Computed values

Crystal & Symmetry & Functional & Maximum static SHG coefficient for parallel polarizations [pm/V] & Powder-averaged static SHG coefficient [pm/V] \\
\hline
NaGeIO6 & P312 & r²SCAN, static, by perturbation theory & 1.28 & 0.88 \\